First-principles data

Calculations on InSbS3 [C2/m] with v2-sregTM yield a hole conductivity effective mass (directional harmonic mean) of 0.806 m_0.
With r²SCAN, we obtain for Tl₆AsPO₈ [P3] a hole conductivity effective mass (directional harmonic mean) of 1.310 m_0, a max. Γ phonon freq. (computed cell) of 998.4 cm^-1 and a formation energy referenced to the P63 phases of Tl₃PO₄ and Tl₃AsO₄ of 0.125 meV/atom.
Calculations on KNaSn₂Br₆ [R3] with r²SCAN yield a hole conductivity effective mass (directional harmonic mean) of 0.618 m_0 and a max. Γ phonon freq. (computed cell) of 177.4 cm^-1.
Calculations on Be₂Mg₂STe₃ [P4̄m2] with r²SCAN (remark: doubtful) yield a hole conductivity effective mass (directional harmonic mean) of 0.455 m_0.
Calculations on NaCd₂GaSe₄ [Pmn2₁] with r²SCAN yield a hole conductivity effective mass (directional harmonic mean) of 0.457 m_0 and a max. Γ phonon freq. (computed cell) of 254.7 cm^-1.
Calculations on Mg5ZnS2Se2Te2 [P1] with PBEsol yield a hole conductivity effective mass (directional harmonic mean) of 0.666 m_0, a Hill-averaged shear modulus GH of 16.13 GPa, an isotropic Young's modulus in the Voigt–Reuss–Hill (VRH) scheme of 43.52 GPa, a max. Γ phonon freq. (computed cell) of 335.0 cm^-1, a formation energy referenced to the Cm phases of Zn₃SSeTe and Mg₃SSeTe of 15.29 meV/atom and a Voigt-Reuss-Hill Poisson ratio ν_VRH of 0.349.
Calculations on Rb₄PdPtH₄ [Cmmm] with mBEEF yield a hole conductivity effective mass (directional harmonic mean) of 0.809 m_0.
With PBEsol, we obtain for CsAgCdO₂ [C2/m] a hole conductivity effective mass (directional harmonic mean) of 1.426 m_0.
With AM05, we obtain for ScSeF [P63/mmc] a hole conductivity effective mass (directional harmonic mean) of 0.445 m_0, a Hill-averaged shear modulus GH of 54.20 GPa, an isotropic Young's modulus in the Voigt–Reuss–Hill (VRH) scheme of 138.6 GPa, a second-order elastic constant C11 of 181.7 GPa and a second-order elastic constant C12 of 100.0 GPa.
With r²SCAN, we obtain for LiBeBi [P63mc] a hole conductivity effective mass (directional harmonic mean) of 0.167 m_0.
With rev-vdW-DF2, we obtain for Ga2TeSe [R3m] (remark: doubtful: the gap is so narrow that the bands may be inverted) a hole conductivity effective mass (directional harmonic mean) of 0.172 m_0.
Calculations on CuInI₄ [I4̄] with N12 (remark: doubtful: it relaxed to a cell whose proportions differ from the given one's by over 8%) yield a hole conductivity effective mass (directional harmonic mean) of 1.409 m_0.